| crystal | symmetry | theory | calculated band gap [eV] |
|---|---|---|---|
| ordered CuGaTe1.5S0.5 | C2 | GGA-PBEsol | 0.42 |